Simulation summary

Calculations on Vac_O[0] (3-fold site) in orthorhombic UCdO4 (space group Cmmm, #65) (periodic cell with 24 atoms) with PBEsol+SOC (remark: doubtful: the moment doesn't fit the electron count, so bands are partly filled on this k-mesh) yield a calculated widest gap near the Fermi level of 1.409 eV and a calculated gap between filled and empty levels of 0.000 eV. Calculations on S_O (4-fold site) in orthorhombic lead dioxide (PbO2) (space group Pnma, #62) (dopant: S, 6.25%) with OFR2 (remark: doubtful: the average over energy may be far from the value at the Fermi level itself, and can even change the other way) yield a density of states within about 0.4 eV of the Fermi level of 0.302 states/eV per atom. With HSE, we obtain for the (110) facet of cadmium silicon phosphide chalcopyrite (14.0 Å thick layer) an ionization energy of 5.93 eV. Calculations on monoclinic SrCF (space group C2/m, #12) with r²SCAN yield an energy of formation of -2.22 eV/atom. With HSE, we obtain for Ag_Ir in rhombohedral Ba6IrPt2 (space group R-3, #148) (1 of 4 replaced) a substitution energy of -0.21 eV. Calculations on the (001) facet of monoclinic RhCo (space group C2/m, #12) (8.6 Å thick layer) with MACE-MPA-0 (machine-learned potential) yield a surface energy of 2.27 J/m2. Calculations on the (100) facet of orthorhombic La2Ru2Al (space group Immm, #71) (4.0 Å thick layer) with MVS yield a calculated band gap of 0.00 eV. With HSE, we obtain for the (010) facet of monoclinic InGaTe3 (space group Cc, #9) (19.2 Å thick layer) an electron affinity of 4.11 eV.